Calculated properties

Within r²SCAN, ordered Ti2Sn0.5Ge0.5N (P-6m2) is found to have a λ_dip (reflectance) of 700 nm and a reflectivity at the dip of 51 %. Within r²SCAN, SrAu2Ga (Pnma) is found to have an absorptive part of the interband relative permittivity at 3 eV of 11 and an absorptive part of the interband relative permittivity at 5 eV of 4.8. Within r²SCAN, Pr3Os (Pnma) is found to have an absorptive part of the interband relative permittivity at 0.5 eV of 89, an absorptive part of the interband relative permittivity at 0.75 eV of 60, an absorptive part of the interband relative permittivity at 1 eV of 39, an absorptive part of the interband relative permittivity at 1.25 eV of 32, an absorptive part of the interband relative permittivity at 1.5 eV of 27 and an absorptive part of the interband relative permittivity at 2 eV of 24. Within r²SCAN, HfCr6Ge6 (Amm2) is found to have an avg. Bader vol. (Hf) of 14.8 Å³, an avg. Bader vol. (Cr) of 11.5 Å³ and an avg. Bader vol. (Ge) of 18.4 Å³. Li4ZnBr6 (Cc) was studied in r2SCAN+rVV10 shifted to the HSE06 gap, where its direct-transition absorption onset at α = 1 × 10⁴ cm⁻¹ equals 5.44 eV, its calculated energy difference ΔE (absorption onset minus band gap) equals 0.02 eV, its direct-transition absorption onset at α = 10 × 10⁴ cm⁻¹ equals 5.98 eV, its direct absorption coefficient at 589 nm equals 0.00 per μm and its theoretical maximum power conversion efficiency of a 0.5 μm thick solar cell from direct absorption equals 0.0 %. Within r2SCAN+U, FrCoAlF6 (Imma) is found to have a largest sphere-integrated spin magnetic moment of 2.64 μB, an average spin splitting within 1 eV below the valence band maximum of 0.002 eV, a mean spin-splitting energy over the first 1 eV of the unoccupied bands of 0.00 eV and an energy of the lowest competing magnetic order relative to the lowest altermagnetic order of 0.1 meV per magnetic atom. Within r2SCAN+rVV10, Cs2ScInTe4 (Fddd) is found to have a calculated smallest direct gap of 2.12 eV and a calculated Eg^SOC of 2.10 eV. Ca7Au3 (Pbca) was studied in r²SCAN, where its Au 5d electron count per atom (filled states) equals 9.9 and its band center ε_5d − EF of occupied Au states equals -4.89 eV. Within r²SCAN, Y3Co2Al5 (P4/mbm) is found to have a magnetic moment of 0.00 μB per atom. Within r²SCAN, TiTe (P63/mmc) is found to have a formation energy of -0.76 eV atom⁻¹. YHBr2 (R3m) was studied in r2SCAN + SOC, where its hole-band spin splitting equals 0.00 meV and its energy separation of the spin-split conduction bands equals 1 meV. Within r2SCAN+rVV10, C17H13CuIN3S (P-1) is found to have a modulus of the sulfur nuclear quadrupole coupling e²Qq/h of 32.0 MHz, a highest NQR transition frequency for S of 16.2 MHz, a Vzz(I) of 19.9 ×10²¹ V/m², an asymmetry parameter of the electric field gradient at I of 0.27, a modulus of the iodine nuclear quadrupole coupling e²Qq/h of 332 MHz and a highest NQR transition frequency for I of 98.1 MHz.